First-principles data

When a surface Co atom (bonded to 9 Co, and to C and O of the adsorbate; 0.1 Å above the adsorbate-free surface's top heavy atom) beside intact adsorbed MeCHO on bare Co(0001) (coverage 1.19 per nm²) is calculated with r²SCAN on r²SCAN+rVV10 geometries, the atoms-in-molecules (AIM) charge on Co in the ground state is 0.12 e, the final-state partial charge on Co from Bader analysis, including the charge of the core hole is 0.00 e, the local spin magnetic moment on Co in the ground state is 1.50 μB and the Co local spin moment in the core-ionized state is 0.29 μB. We ran r²SCAN on r²SCAN+rVV10 geometries on a surface Co atom (bonded to H and 7 Si; 0.5 Å below the adsorbate-free surface's top heavy atom) beside reacted SiH3(NEt2) (split into C4H12NSi (on Co and Si) and H (on Co and Si)) on clean Si-Co-Si trilayer-terminated CoSi$_{2}$(111) (θ = 0.91 nm⁻²) (remark: other products may be lower) and found that its atoms-in-molecules (AIM) charge on Co in the ground state is -0.94 e and its final-state partial charge on Co from Bader analysis, including the charge of the core hole is -0.67 e.